Relaxed structures from a DFT study of SiH3CH3 adsorbed on Si-terminated IrSi(011) (axes b < a < c) precovered with 5.1 F per nm²

They can include metastable forms and reference structures, such as a clean host or a free molecule. Learned potentials proposed many of the starting structures, and made any amorphous part.

A slab (CF8H6Ir48Si49), relaxed in rev-vdW-DF2 with the first 48 atoms held:
112
Lattice="13.176 0 0 -5.5698 11.9409 0 0 0 25" pbc="T T F"
Si 6.923 2.416 6
Si -0.296 2.818 6
Si 2.237 5.401 6
Si 8.194 5.803 6
Si -2.449 8.386 6
Si 3.507 8.788 6
Si 6.04 11.371 6
Si -1.179 11.774 6
Ir 0.398 0.6 6.788
Ir 4.62 2.107 6.788
Ir 8.888 3.585 6.788
Ir -0.066 5.092 6.788
Ir 4.201 6.571 6.788
Ir 8.423 8.078 6.788
Ir -0.485 9.556 6.788
Ir 3.737 11.063 6.788
Ir 6.696 0.194 7.05
Ir 10.963 1.672 7.05
Ir 2.009 3.179 7.05
Ir 6.277 4.657 7.05
Ir -2.677 6.164 7.05
Ir 1.59 7.643 7.05
Ir 5.812 9.15 7.05
Ir -3.096 10.628 7.05
Si 2.703 0.961 7.837
Si 8.66 1.364 7.837
Si 11.193 3.947 7.837
Si 3.973 4.349 7.837
Si 6.506 6.932 7.837
Si -0.713 7.334 7.837
Si 1.82 9.917 7.837
Si 7.777 10.319 7.837
Si 12.434 0.724 8.916
Si 5.215 1.126 8.916
Si 7.747 3.709 8.916
Si 0.528 4.111 8.916
Si 3.061 6.694 8.916
Si 9.018 7.096 8.916
Si -1.625 9.68 8.916
Si 4.331 10.082 8.916
Ir 10.131 0.415 9.704
Ir 1.222 1.894 9.704
Ir 5.444 3.401 9.704
Ir 9.712 4.879 9.704
Ir 0.758 6.386 9.704
Ir 5.025 7.864 9.704
Ir -3.929 9.371 9.704
Ir 0.339 10.849 9.704
Ir 7.506 1.501 9.879
Ir -1.372 2.964 9.884
Ir 2.819 4.485 9.872
Ir 7.117 5.946 9.879
Ir -1.867 7.459 9.887
Ir 2.433 8.93 9.876
Ir 6.622 10.456 9.88
Ir -2.255 11.916 9.877
Si 3.505 2.272 10.695
Si 9.51 2.64 10.703
Si 4.815 5.628 10.7
Si 7.306 8.239 10.703
Si 0.131 8.61 10.687
Si 2.626 11.222 10.699
Si -4.56 11.605 10.695
Si -1.159 5.227 10.767
Si 0.113 2.126 11.93
Si 6.082 2.493 11.926
Si 8.613 5.079 11.916
Si 1.369 5.459 11.933
Si 3.929 8.058 11.93
Si -3.296 8.457 11.922
Si -0.756 11.049 11.924
Si 5.198 11.462 11.929
Ir 6.854 0.26 12.48
Ir 10.953 1.854 12.504
Ir 2.177 3.24 12.476
Ir 6.268 4.829 12.482
Ir -2.526 6.239 12.512
Ir 1.581 7.807 12.467
Ir 5.964 9.224 12.484
Ir -3.108 10.796 12.467
Ir 4.168 1.306 12.704
Ir 8.35 2.831 12.706
Ir 3.658 5.815 12.706
Ir 7.96 7.28 12.717
Ir -1.023 8.809 12.693
Ir 3.281 10.264 12.712
Ir 7.471 11.807 12.707
Ir -0.531 4.311 12.895
Si 9.041 0.616 13.582
Si 1.871 0.996 13.559
Si 4.365 3.604 13.584
Si 10.295 4.017 13.598
Si -0.319 6.644 13.609
Si 5.654 6.969 13.578
Si 8.162 9.581 13.574
Si 0.976 9.951 13.571
H -0.244 3.713 14.62
F 9.204 0.595 15.186
F 1.817 1.097 15.17
F 4.522 3.572 15.185
F 10.098 4.132 15.199
F -0.139 6.71 15.209
F 5.558 7.108 15.177
F 8.317 9.572 15.176
F 0.879 10.081 15.171
H 12.621 1.065 15.976
Si -0.125 3.509 16.191
H 1.349 3.557 16.387
H 11.145 1.958 16.456
C 12.232 1.887 16.592
H -0.8 4.684 16.792
H -0.741 1.64 17.647

A slab (CF8H6Ir48Si49), relaxed in rev-vdW-DF2 with the first 48 atoms held:
112
Lattice="13.176 0 0 -5.5698 11.9409 0 0 0 25" pbc="T T F"
Si 6.923 2.416 6
Si -0.296 2.818 6
Si 2.237 5.401 6
Si 8.194 5.803 6
Si -2.449 8.386 6
Si 3.507 8.788 6
Si 6.04 11.371 6
Si -1.179 11.774 6
Ir 0.398 0.6 6.788
Ir 4.62 2.107 6.788
Ir 8.888 3.585 6.788
Ir -0.066 5.092 6.788
Ir 4.201 6.571 6.788
Ir 8.423 8.078 6.788
Ir -0.485 9.556 6.788
Ir 3.737 11.063 6.788
Ir 6.696 0.194 7.05
Ir 10.963 1.672 7.05
Ir 2.009 3.179 7.05
Ir 6.277 4.657 7.05
Ir -2.677 6.164 7.05
Ir 1.59 7.643 7.05
Ir 5.812 9.15 7.05
Ir -3.096 10.628 7.05
Si 2.703 0.961 7.837
Si 8.66 1.364 7.837
Si 11.193 3.947 7.837
Si 3.973 4.349 7.837
Si 6.506 6.932 7.837
Si -0.713 7.334 7.837
Si 1.82 9.917 7.837
Si 7.777 10.319 7.837
Si 12.434 0.724 8.916
Si 5.215 1.126 8.916
Si 7.747 3.709 8.916
Si 0.528 4.111 8.916
Si 3.061 6.694 8.916
Si 9.018 7.096 8.916
Si -1.625 9.68 8.916
Si 4.331 10.082 8.916
Ir 10.131 0.415 9.704
Ir 1.222 1.894 9.704
Ir 5.444 3.401 9.704
Ir 9.712 4.879 9.704
Ir 0.758 6.386 9.704
Ir 5.025 7.864 9.704
Ir -3.929 9.371 9.704
Ir 0.339 10.849 9.704
Ir 2.442 8.913 9.831
Ir 7.51 1.484 9.872
Ir -1.368 2.974 9.891
Ir 7.122 5.938 9.856
Ir -1.865 7.457 9.892
Ir 6.613 10.446 9.919
Ir -2.259 11.927 9.876
Ir 2.815 4.46 10.01
Si 3.516 2.251 10.73
Si 9.518 2.624 10.69
Si 4.811 5.697 10.68
Si 7.245 8.237 10.699
Si 0.169 8.612 10.664
Si 2.631 11.18 10.662
Si -4.558 11.602 10.662
Si -1.134 5.221 10.791
Si 0.079 2.165 11.874
Si 6.09 2.438 11.868
Si 8.64 5.018 11.877
Si 1.402 5.439 11.905
Si -3.302 8.411 11.903
Si -0.785 11.075 11.907
Si 5.192 11.388 11.902
Ir 6.845 0.225 12.434
Ir 6.281 4.779 12.373
Ir -3.114 10.738 12.431
Ir 10.955 1.812 12.489
Ir -2.523 6.197 12.503
Ir 1.588 7.731 12.531
Ir 7.966 7.217 12.645
Ir -1.033 8.793 12.626
Ir 5.82 9.075 12.564
Ir 8.347 2.781 12.685
Ir 3.713 5.867 12.729
Ir 3.278 10.295 12.737
Ir 7.453 11.764 12.675
Ir 4.167 1.344 12.765
Ir 2.125 3.278 12.935
Ir -0.529 4.325 13.059
Si 1.848 0.895 13.335
Si 8.047 9.51 13.519
Si 0.92 9.947 13.546
Si 9.023 0.599 13.59
Si 4.538 3.648 13.586
Si 10.251 3.981 13.607
Si -0.343 6.711 13.628
Si 3.707 8.12 13.616
Si 5.844 6.77 13.657
H 2.554 3.476 14.492
H -0.925 4.029 14.681
Si 0.763 3.625 14.99
F 8.251 9.529 15.116
F 0.79 10.088 15.142
F 9.174 0.585 15.192
F 4.763 3.599 15.186
F 9.976 4.127 15.194
F -0.284 6.84 15.235
F 3.615 8.195 15.227
F 5.976 6.694 15.256
H -0.117 1.336 15.52
H 1.256 4.745 15.836
C 0.418 2.131 16.059
H 1.346 1.72 16.485
H -0.218 2.457 16.899

A slab (CF8H6Ir48Si49), relaxed in rev-vdW-DF2 with the first 48 atoms held:
112
Lattice="13.176 0 0 -5.5698 11.9409 0 0 0 25" pbc="T T F"
Si 6.923 2.416 6
Si -0.296 2.818 6
Si 2.237 5.401 6
Si 8.194 5.803 6
Si -2.449 8.386 6
Si 3.507 8.788 6
Si 6.04 11.371 6
Si -1.179 11.774 6
Ir 0.398 0.6 6.788
Ir 4.62 2.107 6.788
Ir 8.888 3.585 6.788
Ir -0.066 5.092 6.788
Ir 4.201 6.571 6.788
Ir 8.423 8.078 6.788
Ir -0.485 9.556 6.788
Ir 3.737 11.063 6.788
Ir 6.696 0.194 7.05
Ir 10.963 1.672 7.05
Ir 2.009 3.179 7.05
Ir 6.277 4.657 7.05
Ir -2.677 6.164 7.05
Ir 1.59 7.643 7.05
Ir 5.812 9.15 7.05
Ir -3.096 10.628 7.05
Si 2.703 0.961 7.837
Si 8.66 1.364 7.837
Si 11.193 3.947 7.837
Si 3.973 4.349 7.837
Si 6.506 6.932 7.837
Si -0.713 7.334 7.837
Si 1.82 9.917 7.837
Si 7.777 10.319 7.837
Si 12.434 0.724 8.916
Si 5.215 1.126 8.916
Si 7.747 3.709 8.916
Si 0.528 4.111 8.916
Si 3.061 6.694 8.916
Si 9.018 7.096 8.916
Si -1.625 9.68 8.916
Si 4.331 10.082 8.916
Ir 10.131 0.415 9.704
Ir 1.222 1.894 9.704
Ir 5.444 3.401 9.704
Ir 9.712 4.879 9.704
Ir 0.758 6.386 9.704
Ir 5.025 7.864 9.704
Ir -3.929 9.371 9.704
Ir 0.339 10.849 9.704
Ir 7.507 1.502 9.876
Ir -1.371 2.959 9.879
Ir 2.822 4.486 9.879
Ir 7.118 5.944 9.88
Ir -1.861 7.472 9.884
Ir 2.421 8.924 9.887
Ir 6.624 10.457 9.877
Ir -2.255 11.914 9.872
Si 3.507 2.265 10.7
Si 9.502 2.646 10.699
Si -1.186 5.257 10.702
Si 4.82 5.626 10.704
Si 7.317 8.236 10.694
Si 2.619 11.222 10.687
Si -4.551 11.6 10.695
Si 0.098 8.622 10.768
Si 0.13 2.088 11.926
Si 6.083 2.49 11.93
Si 8.632 5.078 11.929
Si 1.404 5.476 11.916
Si 3.929 8.051 11.923
Si -3.248 8.465 11.93
Si -0.76 11.011 11.933
Si 5.205 11.449 11.925
Ir 6.849 0.255 12.466
Ir 10.957 1.843 12.48
Ir 2.169 3.244 12.482
Ir 6.28 4.827 12.484
Ir -2.508 6.232 12.504
Ir 1.594 7.811 12.513
Ir 5.97 9.21 12.467
Ir -3.111 10.805 12.476
Ir 4.165 1.296 12.706
Ir 8.357 2.834 12.713
Ir -0.523 4.287 12.705
Ir 3.675 5.813 12.718
Ir 7.983 7.284 12.707
Ir 3.288 10.26 12.693
Ir 7.47 11.793 12.704
Ir -0.997 8.804 12.896
Si 9.048 0.613 13.571
Si 1.863 1.002 13.584
Si 4.368 3.592 13.578
Si 10.355 3.976 13.582
Si -0.269 6.55 13.598
Si 5.675 6.97 13.575
Si 8.16 9.58 13.559
Si 1.028 9.983 13.609
H -1.663 8.809 14.621
F 9.205 0.58 15.171
F 1.768 1.13 15.185
F 4.534 3.563 15.178
F 10.269 4.114 15.186
F -0.08 6.418 15.199
F 5.602 7.107 15.176
F 8.276 9.573 15.17
F 1.012 10.176 15.21
H 9.242 7.415 16.003
Si -1.89 8.824 16.193
H -2.498 6.437 16.437
H -2.47 10.178 16.399
C -3.011 7.394 16.597
H -0.538 8.707 16.787
H -3.296 7.46 17.659

A slab (CF8H6Ir48Si49), relaxed in rev-vdW-DF2 with the first 48 atoms held:
112
Lattice="13.176 0 0 -5.5698 11.9409 0 0 0 25" pbc="T T F"
Si 6.923 2.416 6
Si -0.296 2.818 6
Si 2.237 5.401 6
Si 8.194 5.803 6
Si -2.449 8.386 6
Si 3.507 8.788 6
Si 6.04 11.371 6
Si -1.179 11.774 6
Ir 0.398 0.6 6.788
Ir 4.62 2.107 6.788
Ir 8.888 3.585 6.788
Ir -0.066 5.092 6.788
Ir 4.201 6.571 6.788
Ir 8.423 8.078 6.788
Ir -0.485 9.556 6.788
Ir 3.737 11.063 6.788
Ir 6.696 0.194 7.05
Ir 10.963 1.672 7.05
Ir 2.009 3.179 7.05
Ir 6.277 4.657 7.05
Ir -2.677 6.164 7.05
Ir 1.59 7.643 7.05
Ir 5.812 9.15 7.05
Ir -3.096 10.628 7.05
Si 2.703 0.961 7.837
Si 8.66 1.364 7.837
Si 11.193 3.947 7.837
Si 3.973 4.349 7.837
Si 6.506 6.932 7.837
Si -0.713 7.334 7.837
Si 1.82 9.917 7.837
Si 7.777 10.319 7.837
Si 12.434 0.724 8.916
Si 5.215 1.126 8.916
Si 7.747 3.709 8.916
Si 0.528 4.111 8.916
Si 3.061 6.694 8.916
Si 9.018 7.096 8.916
Si -1.625 9.68 8.916
Si 4.331 10.082 8.916
Ir 10.131 0.415 9.704
Ir 1.222 1.894 9.704
Ir 5.444 3.401 9.704
Ir 9.712 4.879 9.704
Ir 0.758 6.386 9.704
Ir 5.025 7.864 9.704
Ir -3.929 9.371 9.704
Ir 0.339 10.849 9.704
Ir 7.506 1.499 9.875
Ir -1.372 2.961 9.879
Ir 2.819 4.474 9.886
Ir 7.12 5.946 9.876
Ir -1.868 7.47 9.879
Ir 2.432 8.932 9.877
Ir 6.623 10.456 9.879
Ir -2.255 11.92 9.883
Si 9.502 2.643 10.699
Si -1.185 5.254 10.703
Si 4.819 5.625 10.684
Si 7.312 8.237 10.7
Si 0.124 8.622 10.692
Si 2.619 11.228 10.7
Si -4.547 11.594 10.701
Si 3.527 2.241 10.768
Si 0.125 2.092 11.916
Si 6.06 2.472 11.932
Si 8.617 5.072 11.93
Si 1.389 5.468 11.921
Si 3.933 8.066 11.922
Si -3.29 8.476 11.929
Si -0.766 11.082 11.94
Si 5.2 11.447 11.925
Ir 6.863 0.252 12.49
Ir 10.956 1.842 12.48
Ir 2.158 3.254 12.514
Ir 6.268 4.823 12.463
Ir -2.525 6.238 12.484
Ir 1.58 7.807 12.457
Ir 5.973 9.215 12.483
Ir -3.102 10.81 12.503
Ir 8.347 2.829 12.707
Ir -0.531 4.292 12.716
Ir 3.662 5.825 12.688
Ir 7.969 7.279 12.713
Ir -1.016 8.818 12.707
Ir 3.287 10.261 12.705
Ir 7.468 11.783 12.703
Ir 4.158 1.331 12.891
Si 9.055 0.618 13.586
Si 1.807 1.027 13.595
Si 4.367 3.666 13.597
Si 10.341 3.983 13.578
Si -0.326 6.594 13.573
Si 5.663 6.965 13.569
Si 8.162 9.573 13.586
Si 0.992 9.938 13.565
H 4.339 0.972 14.701
F 9.22 0.586 15.186
F 1.599 1.145 15.194
F 4.543 3.722 15.202
F 10.246 4.12 15.178
F -0.159 6.576 15.173
F 5.564 7.088 15.17
F 8.332 9.553 15.186
F 0.967 9.989 15.176
H -1.34 10.999 16.141
Si 4.712 0.465 16.154
H 6.195 0.569 16.165
H 2.79 1.512 17.322
C 3.881 1.53 17.432
H 4.233 2.567 17.378
H 4.138 1.124 18.424

A slab (CF8H6Ir48Si49), relaxed in rev-vdW-DF2 with the first 48 atoms held:
112
Lattice="13.176 0 0 -5.5698 11.9409 0 0 0 25" pbc="T T F"
Si 6.923 2.416 6
Si -0.296 2.818 6
Si 2.237 5.401 6
Si 8.194 5.803 6
Si -2.449 8.386 6
Si 3.507 8.788 6
Si 6.04 11.371 6
Si -1.179 11.774 6
Ir 0.398 0.6 6.788
Ir 4.62 2.107 6.788
Ir 8.888 3.585 6.788
Ir -0.066 5.092 6.788
Ir 4.201 6.571 6.788
Ir 8.423 8.078 6.788
Ir -0.485 9.556 6.788
Ir 3.737 11.063 6.788
Ir 6.696 0.194 7.05
Ir 10.963 1.672 7.05
Ir 2.009 3.179 7.05
Ir 6.277 4.657 7.05
Ir -2.677 6.164 7.05
Ir 1.59 7.643 7.05
Ir 5.812 9.15 7.05
Ir -3.096 10.628 7.05
Si 2.703 0.961 7.837
Si 8.66 1.364 7.837
Si 11.193 3.947 7.837
Si 3.973 4.349 7.837
Si 6.506 6.932 7.837
Si -0.713 7.334 7.837
Si 1.82 9.917 7.837
Si 7.777 10.319 7.837
Si 12.434 0.724 8.916
Si 5.215 1.126 8.916
Si 7.747 3.709 8.916
Si 0.528 4.111 8.916
Si 3.061 6.694 8.916
Si 9.018 7.096 8.916
Si -1.625 9.68 8.916
Si 4.331 10.082 8.916
Ir 10.131 0.415 9.704
Ir 1.222 1.894 9.704
Ir 5.444 3.401 9.704
Ir 9.712 4.879 9.704
Ir 0.758 6.386 9.704
Ir 5.025 7.864 9.704
Ir -3.929 9.371 9.704
Ir 0.339 10.849 9.704
Ir 7.511 1.502 9.884
Ir 11.794 2.953 9.887
Ir 2.821 4.487 9.877
Ir 7.118 5.944 9.872
Ir -1.866 7.473 9.876
Ir 2.432 8.93 9.879
Ir 6.625 10.456 9.879
Ir -2.255 11.914 9.88
Si 3.514 2.266 10.694
Si -1.184 5.251 10.687
Si 4.822 5.629 10.696
Si 7.31 8.236 10.7
Si 0.129 8.616 10.699
Si 2.617 11.227 10.702
Si -4.553 11.596 10.704
Si 9.471 2.652 10.768
Si 0.125 2.081 11.923
Si 6.124 2.494 11.93
Si 8.613 5.041 11.933
Si 1.402 5.478 11.925
Si 3.933 8.058 11.926
Si -3.29 8.46 11.93
Si -0.742 11.049 11.929
Si 5.207 11.446 11.916
Ir 6.865 0.261 12.503
Ir 10.966 1.841 12.513
Ir 2.167 3.24 12.467
Ir 6.261 4.835 12.476
Ir -2.524 6.225 12.466
Ir 1.584 7.814 12.48
Ir 5.971 9.215 12.481
Ir -3.094 10.797 12.484
Ir 4.18 1.314 12.707
Ir -0.515 4.289 12.693
Ir 3.667 5.822 12.705
Ir 7.968 7.266 12.706
Ir -1.016 8.805 12.713
Ir 3.28 10.257 12.705
Ir 7.477 11.784 12.718
Ir 8.376 2.833 12.897
Si 9.103 0.579 13.598
Si 1.871 0.999 13.574
Si 4.356 3.609 13.559
Si 10.401 4.013 13.609
Si -0.326 6.584 13.571
Si 5.666 6.972 13.584
Si 8.171 9.562 13.578
Si 0.982 9.947 13.582
H 7.713 2.834 14.624
F 9.29 0.447 15.199
F 1.798 1.136 15.176
F 4.471 3.602 15.17
F 10.385 4.204 15.21
F -0.168 6.551 15.171
F 5.571 7.101 15.185
F 8.336 9.534 15.177
F 0.894 10.088 15.186
H 5.444 1.433 15.992
Si 7.48 2.853 16.195
H 6.899 4.208 16.395
H 6.877 0.468 16.459
C 6.358 1.424 16.6
H 8.83 2.739 16.794
H 6.058 1.502 17.657
